LAK on r2SCAN geometries run on underdense amorphous InGaZnO₄ of density 5.53 g/cm³, Zn atom (bonded to 5 O; to 4 O without the defect; 2.61 Å from the defect) at interstitial H (charge +1; as a hydroxyl; nearest metals Zn at 2.6 Å, In at 2.7 Å, In at 2.8 Å, Ga at 3.2 Å and Ga at 3.2 Å) (remark: such values missed their lab check; a learned potential made the glass; includes a lasting rearrangement of the glass) finished: electric quadrupole interaction constant C_Q(⁶⁷Zn) = -22.0 MHz